Calculated properties

Crystal, Symmetry, System, Method, Remark, Result
(110)-oriented GaZnRhIr surface, F-43m, 4.2 Å film, HSE12, -, work function 4.82 eV
GaNbZr, I4/mmm, -, DFT (PBEsol), -, formation energy from the elements -0.48 eV per atom
VCdO3, Pnma, "neutral O vacancy (1-fold site), 40-atom cell", r2SCAN0, -, calculated maximum gap around the Fermi energy 2.584 eV; calculated energy gap between occupied and unoccupied states 2.584 eV; net magnetic moment of the simulation cell (spin only) 8 μ_B; maximum spin magnetic moment on a single atom 1.045 μ_B
Pd2Ca5Ge, Fmmm, "neutral Ca on the Pd site (site 2 of 2), 32-atom cell", SCAN+rVV10, -, mean density of states in a window of roughly ±0.4 eV centred on EF 0.556 states/eV per atom
HfGe3O8, P2/m, "Si replacing Ge (site 2 of 2), 1 in 12", DFT (PBEsol), -, calculated maximum gap around the Fermi energy 1.601 eV; calculated energy gap between occupied and unoccupied states 1.601 eV
RhK2CsO2, I4/mmm, "neutral K on the Cs site, 30-atom cell, from the pure elements", DFT (PBEsol), -, formation energy E_f 0.12 eV
Cu2YAs2, P-3m1, -, DFT (r2SCAN), -, formation energy from the elements -0.73 eV per atom
Cu3In, P63/mmc, "(0001) surface, 8.6 Å film", PBEsol+D3(BJ), doubtful: it includes the strain energy of another functional's geometry, E_surf 2.02 J/m^2
(11-20)-oriented OsRuSrO6 surface, P312, 10.5 Å film, DFT (PBEsol), -, E_vac − E_CBM 4.60 eV
InIr2W, P4/mmm, "Pb replacing In, 1 in 8", DFT (r2SCAN), -, "lattice parameter a 2.871 angstrom; lattice parameter c 7.741 angstrom; ⟨dNN⟩ (dopant site, 12-fold coordination) 2.912 angstrom; relative change in volume per atom 0.754 %"
HPN2, P212121, -, DFT (r2SCAN), -, average volume per atom 9.7 Å³/atom
AlK2H5, P4/mmm, "neutral interstitial Cu, 32-atom cell", hybrid DFT (HSE06), -, calculated maximum gap around the Fermi energy 1.637 eV; calculated energy gap between occupied and unoccupied states 0.356 eV; net magnetic moment of the simulation cell (spin only) 1 μ_B; maximum spin magnetic moment on a single atom 0.032 μ_B